DFT (r2SCAN) gives tetragonal C4 Cu1 Er2 Fe2 Ni1 Tb2 (No. 115) a density ρ of 8.43 g/cm^3, an E_compound − E_competing phases of 31 meV/atom and a Fermi-level density of states of 0.26 per eV per atom.
r2SCAN+U predicts that orthorhombic Cu1 Ni1 O3 Zn1 (No. 63) has an E_f of -1.15 eV per atom.
r2SCAN+rVV10 predicts that monoclinic Mn1 S6 Si1 W1 (No. 14) has a density ρ of 4.01 g/cm^3, an E_compound − E_competing phases of 20 meV/atom and a crystal binding energy relative to isolated atoms of 4.71 eV per atom.
DFT (r2SCAN) predicts that the (1 1 0) surface plane of cubic Fe2 Mn1 (No. 227) has a surface energy of 2.02 J/m².
r2SCAN+rVV10 gives tetragonal Au1 Co1 Cu1 Se3 (No. 129) an E_f of -0.01 eV per atom.
DFT (r2SCAN) predicts that monoclinic Mn5 Ni1 Si6 (No. 4) has a compression modulus of 186 GPa.
DFT (r2SCAN) predicts that cubic Fe1 H6 Mg2 (No. 225) has a reaction energy for H2 evolution of 0.96 eV per molecule and a mass of H2 liberated in step 1 per unit mass of starting material of 5.47 %.
DFT (r2SCAN) gives orthorhombic ordered In0.5Al1.5O3 (No. 60) an atomic volume of 10.2 Å3/atom.
DFT (r2SCAN) gives tetragonal Fe1 Pt2 Sc1 (No. 139) an E_f of -0.81 eV per atom.
DFT (r2SCAN) gives cubic Cu4 La1 Mg1 (No. 216) a compression modulus of 88 GPa.
r2SCAN+DMFT at 600 K, paramagnetic predicts that VSe (R-3m) (double counting: following, bands: r2scan, kelvin: 600) has a DMFT band gap in the paramagnetic phase of 1.6 eV, a maximum single-axis long-lived local moment of the paramagnetic phase from DMFT of 2.96 μB and a largest instantaneous local magnetic moment along one axis from DMFT of 3.06 μB.
r2SCAN+U predicts that CdMn3O4 (P-43m) has an energy gain of the lowest magnetic state found (collinear or noncollinear) over the trial's own order of 10.7 meV per magnetic atom, a non-collinear energy gain ΔE at fixed cell and atomic positions of 12.2 meV per magnetic atom, an angle between the nearest non-collinear spins of 127 degrees, a stabilisation energy of non-collinear magnetic order with respect to the lowest-energy collinear order of 9.3 meV per magnetic atom, a noncoplanar energy gain ΔE vs. the lowest collinear or coplanar spin arrangement of 0.0 meV per magnetic atom and an energy of the FM state above the lowest magnetic order (collinear or noncollinear) of 111 meV per magnetic atom.